Computed values

formula & space group & system & theory & result \\
\hline
BaSrZn2F8 & I-4 & - & r2SCAN & energy above hull 45 meV/atom; cohesive energy 4.53 eV/atom; density 4.54 g/cm³ \\
Zr2AgZn & P4/mmm & - & r2SCAN & electrons per atom (filled shells, Zr 4d) 3.4; band centre from the Fermi level (filled shells, Zr 4d) -1.50 eV; electrons per atom (filled shells, Ag 4d) 9.7; band centre from the Fermi level (filled shells, Ag 4d) -5.20 eV; electrons per atom (filled shells, Zn 3d) 9.9; band centre from the Fermi level (filled shells, Zn 3d) -7.03 eV \\
TiCrIrGa & F-43m & - & r2SCAN & formation energy -0.55 eV/atom \\
Cu8AuSe6 & R-3 & - & r2SCAN & reflectance (450 nm) 38 %; reflectance (550 nm) 32 %; reflectance (633 nm) 33 %; reflectance (650 nm) 33 % \\
CuAu3GaAl & P21/m & - & r2SCAN & volume 16.1 Å³/atom \\
Sc4TiAs5 & I4/m & - & r2SCAN & elastic constant (C11) 206 GPa; elastic constant (C12) 51.8 GPa; elastic constant (C13) 36.1 GPa; elastic constant (C33) 221 GPa; elastic constant (C44) 50.1 GPa; elastic constant (C66) 65.4 GPa \\
Na2CaCdSb2 & Pmc21 & 121Sb Mössbauer spectrum & r²SCAN+rVV10 & mean isomer shift against InSb 1.05 mm/s \\
PdZr6N4 & Cmcm & - & r2SCAN & mean Bader basin volume (Pd) 25.9 Å³; mean Bader basin volume (Zr) 13.4 Å³; mean Bader basin volume (N) 12.9 Å³ \\